1. trigonal Ba3SbF4 in P-3m1: r²SCAN+rVV10 magnetic moment per atom 0.0 μB/atom
2. ε-Ti2N in P42/mnm: r²SCAN magnetic moment per atom 0.0 μB/atom
3. rhombohedral YAgO2 in R-3m: r²SCAN magnetic moment per atom 0.0 μB/atom
4. hexagonal Ba3Pt3Si in P-62m: r²SCAN magnetic moment per atom 0.0 μB/atom
5. rhombohedral Ni3InSnSe2 in R-3m: r²SCAN magnetic moment per atom 0.0 μB/atom
6. orthorhombic SrCu2O2 in Fmmm: r²SCAN magnetic moment per atom 0.0 μB/atom
7. rhombohedral InTe in R3m: r²SCAN magnetic moment per atom 0.0 μB/atom
8. tetragonal SrMg2Cd2 in I4/mmm: GGA-PBEsol magnetic moment per atom 0.0 μB/atom
9. orthorhombic YCoAl2 in Cmcm: GGA-PBE magnetic moment per atom 0.0 μB/atom
10. hexagonal InBO2 in P63/m: r²SCAN magnetic moment per atom 0.0 μB/atom
11. orthorhombic Ca2Ru2Si in Immm: r²SCAN magnetic moment per atom 0.0 μB/atom
12. β-NaFeO2-type LiInS2: r²SCAN magnetic moment per atom 0.0 μB/atom
13. RbUCl6 in R-3: r²SCAN+rVV10 (remark: the magnetic order is undecided) magnetic moment per atom 0.1 μB/atom
14. hexagonal Pt3Bi2 in P-6m2: r²SCAN+rVV10 magnetic moment per atom 0.0 μB/atom
15. Na2MgNiAs2 in P4/nmm: r²SCAN magnetic moment per atom 0.0 μB/atom
16. orthorhombic La3NiN in Pnma: r²SCAN magnetic moment per atom 0.0 μB/atom
17. rhombohedral Ho2Ag3Cd2Al in R-3m: r²SCAN (remark: 4f moments left out) magnetic moment per atom 0.0 μB/atom
18. hexagonal NaHoGa4 in P-6m2: r²SCAN (remark: 4f moments left out) magnetic moment per atom 0.0 μB/atom
19. rhombohedral (CF4)(ClF) in R3m: rev-vdW-DF2 magnetic moment per atom 0.0 μB/atom
20. 2H-MoSeS: r²SCAN magnetic moment per atom 0.0 μB/atom
21. cubic PdCu3Zn4 in Im-3m: r²SCAN magnetic moment per atom 0.0 μB/atom
22. hexagonal Li4C2H3 in P-6m2: r²SCAN magnetic moment per atom 0.0 μB/atom
23. hexagonal Mg2CuZn3 in P63/mmc: r²SCAN magnetic moment per atom 0.0 μB/atom
24. KScOF2 in P4/mmm: r²SCAN+rVV10 magnetic moment per atom 0.0 μB/atom